When interstitial He at the 1/2⟨110⟩ edge dislocation in Au (Fm-3m) (Burgers vector 1/2⟨110⟩, line along ⟨112⟩, glide plane (111), one defect per 10.0 Å of line) is calculated with RPBE on PBEsol geometries (remark: the same calculation in r2SCAN missed its lab check in other metals), the dislocation binding energy Eb (Eb > 0 means attraction) is 1.19 eV.
We ran HSE06 hybrid DFT on an O atom (bonded to 3 Zr at 2.02 to 2.20 Å; 2.1 Å from the defect's centre; 5.1 Å into the amorphous Hf0.5Zr0.5O2 from the interface) at an O vacancy (charge +2; 5.6 Å into the amorphous Hf0.5Zr0.5O2 from the interface) in a stack of a-Hf0.5Zr0.5O2-coated a-SiO2 (remark: one small model of the interface; includes a wider rearrangement of the stack) and found that its IAO partial charge on O in the ground state is -0.80 e.
We ran LAK on r²SCAN geometries on an In atom (bonded to 5 O at 2.01 to 2.27 Å) in amorphous InGaZnO_x (In/Ga/Zn molar ratio 3/1/1) (pristine, quenched model 7) (remark: such values missed their lab check, which had only other elements; a learned potential made the glass) and found that its C_Q (e²qQ/h) of ¹¹⁵In is -228 MHz.
We ran PBE0-D3(BJ)/SMD//B3LYP-D4 with no outer waters on the aqueous conversion of [Ce(H3SiO4)2(OH)(H2O)4] (distorted capped trigonal prismatic, doublet, ligand bound by 2 O, protonated at O ×6) to [Ce(H2SiO4)(H3SiO4)(H2O)6] (dodecahedral, doublet, ligand bound by 2 O, protonated at O ×5) (balanced by liquid water; ligand, in any protonation state: silicate) (remark: not checked against measurements) and found that its standard ΔG at 25 °C is 15.9 kJ/mol.
We ran RPBE at r²SCAN's lattice on a P atom occupying a Si lattice site complexed with a B atom occupying a Si lattice site in beta-Si3N4 (charge +1, C1 symmetry, local vibrational mode: the highest of 2 found about its light atoms, in a phonon gap) (remark: its lab check passed, but had no case like this; the defect has a further local mode, which wasn't calculated) and found that its ω_harm (84-site cell, 1 k-point) is 813 cm-1.
We ran HSE06 hybrid DFT on Nb on Hf's site next to Sr on Hf's site in monoclinic HfO2 (P21/c) (charge 0, spin 1/2, about C1 symmetry, nucleus: Nb with 7 O at 1.83 to 2.27 Å, part of the defect, 3.87 Å from the atom with the most spin) (remark: not checked against measurements; this charge is never the stable one) and found that its CQ(⁹³Nb) is 84.6 MHz and its electric field gradient asymmetry parameter is 0.83.
When an O atom (neighbours In at 2.13 Å (which has 6 O), In at 2.14 Å (6 O), In at 2.21 Å (6 O)) in amorphous InGaZnO_x (In/Ga/Zn molar ratio 4/1/1) (quenched, defect-free, sample ID 1, 1 eV broadening applied, energy calibrant: measured ZnO peak) is calculated with r²SCAN with half a core hole (remark: such values missed their lab check; a learned potential made the glass), the leading-edge position of the O K-edge XAS at σ_abs = 0.25 Mb is 530.96 eV, the normalized first moment of the O K-edge XAS spectrum over 528–548 eV is 537.85 eV, the energy position of peak 1 of 3 in the O K-edge X-ray absorption near-edge structure is 533.2 eV, the photon energy of O K-edge absorption peak 2 of 3 is 536.7 eV and the photon energy at the 3rd of 3 O K-edge absorption maxima is 539.2 eV.
When an O atom (in C12H10Co2O6; bonded to C; one of 5 alike) of reacted dicobalt hexacarbonyl tert-butylacetylene (rearranged) on OH-terminated m-ZrO2(-111) (4.5 bridging OH nm⁻²) (coverage 0.75 × 10¹⁴ cm⁻²) is calculated with r²SCAN ΔSCF on r²SCAN+rVV10 geometries (remark: its lab check passed, but had no case like this; other products may be lower), the O 1s initial-state shift vs. the substrate line is 3.37 eV.
We ran rev-vdW-DF2 on HCOOH* → COOH* + H* on Ru(0001) precovered with 9.8 O/nm² (simulation cell of 1.02 nm² in the surface plane) (remark: this method missed its lab check on clean surfaces' barriers; the barrier may be too high, as the path starts above the reactants' lowest state; any barrier to entering the layer is left out) and found that its TS energy vs. gas-phase reactant is 0.14 eV.
We ran r²SCAN+rVV10 on the etch step (*N)(*O)2Si(NH2) + HF(g) + HF(g) → (*N)(*O)2SiF + HF(g) + NH3(g) (HF replacing NH2, with a second HF as the proton's relay) on amorphous Si2N2O with 1.7 NH2, 3.4 OH and 3.4 NH per nm² (at the Si that starts bonded to O at 1.63, O at 1.64, N at 1.71 and N at 1.72 Å, whose 1.71 Å bond breaks, 1.18 nm² cell) (remark: its edge-sharing tetrahedra may be unusually reactive; one patch of a glass that a learned potential made; one site of one small amorphous model; the surface is metastable, as it has a lower form) and found that its bond length d_Si–F in the product for the bond formed in the reaction is 1.59 Å.
We ran RPBE ΔSCF on r²SCAN+rVV10 geometries on a C atom (in C4H12NSi; bonded to N and 3 C) of the adsorbed product of the step SiH2(NHtBu)2 → SiH2(NHtBu)* + NHtBu* on bare TiN(100) surface (coverage 0.86 × 10¹⁴ cm⁻²) (remark: not checked against measurements; the program warned about the relaxation's electronic state; the product may have lower forms; the hole is probably overscreened in this small cell) and found that its core-level C 1s binding-energy shift (relative to C bonded to N and 3 C in gaseous SiH2(NHtBu)2, after adding the adsorbate-free surface's work function) is -1.10 eV.
We ran r2SCAN meta-GGA on the recoil ejection of SiH2 from the surface of Si0.5Ge0.5(100)-(2×1), with one H on each dimer atom, then modified (added HF: 2.4 per nm²) (kick along the outward normal to the group SiH2 as a whole, which has 2 Si-Ge bonds to the surface and whose Si lies 2.95 Å below the highest atom, 1.22 nm² cell at 0 K) (remark: Bader's method divides the host's own bonds unreliably) and found that its net Bader charge of the kicked silicon atom prior to recoil is 1.49 e and its mean partial charge from Bader analysis on the germanium attached to it before momentum transfer is -0.23 e.
When gas-phase CH3CH2I activation by Pt(CH2CHCH2)2 through oxidative addition to yield Pt(CH2CHCH2)2(C2H5)I is calculated with transition-state theory with Eckart tunneling on ωB97M-V//ωB97X-D3(BJ) (remark: this method missed its lab check on rates; may be far slower at low pressure; backside and radical paths weren't searched), the base-10 logarithm of the limiting high-pressure rate constant k∞ in cm³ molecule⁻¹ s⁻¹ at 100 °C is -32.9, the base-10 logarithm of the limiting high-pressure rate constant k∞ in cm³ molecule⁻¹ s⁻¹ at 200 °C is -29.0, the base-10 logarithm of the limiting high-pressure rate constant k∞ in cm³ molecule⁻¹ s⁻¹ at 300 °C is -26.5 and the base-10 logarithm of the limiting high-pressure rate constant k∞ in cm³ molecule⁻¹ s⁻¹ at 400 °C is -24.7.
When a C atom (in C4F5; bonded to F and 2 C, and to O of the surface) of reacted hexafluorobutadiene (split into F (on Ga) and C4F5 (on Ga and O)) on bare β-Ga2O3 (010) surface (coverage 0.73 × 10¹⁴ cm⁻²) is calculated with r²SCAN ΔSCF on r²SCAN+rVV10 geometries (remark: not checked against measurements; the surface is metastable, as it has a lower form; other products may be lower), the core-level C 1s binding-energy shift relative to C bonded to 2 C and F in gaseous C4F6 is 0.10 eV, the initial-state part of the C 1s shift (relative to C bonded to 2 C and F in gaseous C4F6) is 1.66 eV and the final-state (screening) part of the C 1s shift (relative to C bonded to 2 C and F in gaseous C4F6) is -1.56 eV.
When 6-atom Mn cluster on the Mo(110) surface (energetically preferred flat adsorption geometry) is calculated with r²SCAN+rVV10, the d_min(Mn-Mn) in the cluster is 2.74 Å, the shortest distance to a surface Mo atom is 2.57 Å, the net atomic charge summed over the cluster, Bader method is 0.84 e, the μ_spin(cluster), Hirshfeld is 0.0 Bohr magnetons and the cluster adhesion energy referenced to the unrelaxed gas-phase cluster in its supported shape (positive means bound) is 15.78 eV.
We ran DFT-LDA on Ga:Hf0.5Zr0.5O2 in the antipolar Pbca phase, 12.5 cation% Ga, with compensating V_O on 3.12% of O sites (coherent with the (111) plane of the polar phase at -2% biaxial strain, in its own most stable orientation, one SQS supercell (Hf14Zr14Ga4O62)) (remark: not checked against measurements) and found that its pseudocubic short-axis length is 4.930 Å, its intermediate pseudocubic lattice constant is 4.972 Å and its longest pseudocubic axis is 5.138 Å.